DFT results

LDA gives trigonal W$_{3}$Se$_{4}$Te$_{2}$ (P$\bar{3}$m1, trigonal) a computed band gap E$_{g}$ of 0.00 eV.
vdW-DF3-opt2 gives monoclinic Ga$_{3}$SeS (P2/m, monoclinic) an electronic DOS in a window of about ±0.2 eV centered on the Fermi energy of 0.276 states/eV per atom.
PET-MAD-S 1.6 (machine-learned potential) predicts that Zr2Ti3VO2 (Imm2) (-1.2% uniaxial strain along [010]) (remark: without LO-TO splitting) has a highest Γ-point phonon frequency of 530 cm-1.
TASK predicts that monoclinic PbB$_{2}$SeS$_{3}$ (C2, monoclinic) has a m$_{e}$* of 0.74 m₀.
HSE06 predicts that rhombohedral HfAl$_{2}$SrO$_{6}$ (R3, rhombohedral) has a lowest optical phonon frequency at Γ (imaginary shown as negative) of 149.9 cm-1.
PBEsol gives tetragonal ZnAu$_{3}$W$_{2}$ (P4/mmm, tetragonal) a lowest optical phonon frequency at Γ (imaginary shown as negative) of 48.15 cm-1.
HLE17 predicts that tetragonal CGe$_{2}$Pb$_{5}$ (I$\bar{4}$2m, tetragonal) has an electronic DOS in a window of about ±0.4 eV centered on the Fermi energy of 0.289 states/eV per atom.
HSE06+BSE gives cubic LiRbO (F$\bar{4}$3m, cubic) a median of the energy distribution of optical transitions of 5.088 eV.
r2SCAN+D3(BJ) predicts that Lu4Te5S (Pm) (remark: doubtful: it includes the strain energy of another functional's geometry) has a Lu$_{2}$Te$_{3}$–Lu$_{2}$S$_{3}$ mixing energy (P21/m endmembers as reference) of 8.674 meV per atom.
HSE06 predicts that monoclinic AlSc$_{3}$GeO$_{8}$ (Cm, monoclinic) (remark: doubtful: it includes the strain energy of another functional's geometry) has an Al$_{4}$GeO$_{8}$–Sc$_{4}$GeO$_{8}$ mixing energy (C2/m endmembers as reference) of 61.80 meV per atom.
r2SCAN+SOC gives tetragonal ordered IrIn$_{0.5}$Ga$_{0.5}$ (P4/mmm, tetragonal) an average volume per atom of 15.3 Å³/atom.
SevenNet-l3i5 (machine-learned potential) gives ZrZnGa2 (P4/mmm) (remark: without LO-TO splitting) a highest Γ-point phonon frequency of 198 cm-1.
PBEsol predicts that rhombohedral ordered Sc$_{0.4}$In$_{0.4}$Al$_{0.2}$N (R3m, rhombohedral) (at 2 GPa) has an ε$_{s}$ of 36.5.
r²SCAN predicts that Co2HfGa (P4/mmm) (-1.5% biaxial strain in the (001) plane) has an electronic DOS in a window of about ±0.2 eV centered on the Fermi energy of 0.480 states/eV per atom, a Fermi velocity averaged over the Fermi surface of 3.859 10⁵ m/s, a strain energy E$_{s}$ of 4.150 meV per atom and an average of the two in-plane principal stresses (tension taken as positive) of -3.846 GPa.
SevenNet-l3i5 (machine-learned potential) predicts that rhombohedral Zn$_{4}$CuY (R3m, rhombohedral) has an average volume per atom of 16.7 Å³/atom.
HSEsol predicts that VAu5 (P2/m) (-0.75% biaxial strain in the (001) plane) has a magnetic moment of 0.00 μ_B/atom.
r²SCAN gives tetragonal NiIrY$_{2}$B$_{2}$N$_{2}$ (P$\bar{4}$m2, tetragonal) a ΔH$_{f}$ of -1.31 eV per atom.
r²SCAN gives hexagonal SnCoMg$_{2}$ (P6$_{3}$/mmc, hexagonal) a lattice parameter a of 4.391 Å, a lattice parameter c of 8.658 Å, a ρ of 5.197 g/cm^3, an avg. NN distance r$_{NN}$ of 2.682 Å, a minimum distance from Co to its nearest neighbors of 2.535 Å and a distance from cobalt to the furthest atom in its first coordination sphere of 2.946 Å.
r2SCAN+rVV10 predicts that rhombohedral ordered Ga$_{0.375}$Al$_{0.625}$P (R3m, rhombohedral) (remark: doubtful: it includes the strain energy of another functional's geometry) has a ΔH$_{f}$ of -0.65 eV per atom.
PBEsol+SOC gives tetragonal SnZn$_{2}$Hf$_{3}$ (P4/mmm, tetragonal) an electronic DOS in a window of about ±0.2 eV centered on the Fermi energy of 0.727 states/eV per atom.
PBEsol predicts that tetragonal SnCaS$_{2}$ (P4/mmm, tetragonal) has a ΔH$_{f}$ of -1.34 eV per atom.
HSE06 gives rhombohedral TaAlSn$_{2}$O$_{6}$ (R$\bar{3}$, rhombohedral) an elastic tensor component C$_{13}$ of 64.19 GPa, an elastic tensor component C$_{33}$ of 280.3 GPa, an elastic tensor component C$_{44}$ of 71.36 GPa, a ν$_{H}$ of 0.247, a longitudinal wave speed c$_{L}$ in a polycrystal of 5.878 km/s and a v$_{t}$ (polycrystal) of 3.405 km/s.
PBEsol predicts that TiPt5P (P4/mmm) (+2.25% shear strain between [110] and [001]) has a lowest optical phonon frequency at Γ (imaginary shown as negative) of 72.63 cm-1.
r2SCAN+D3(BJ) gives trigonal AsSeBr (P3m1, trigonal) (on the lattice of AsSeCl) a computed minimum vertical band gap of 1.239 eV.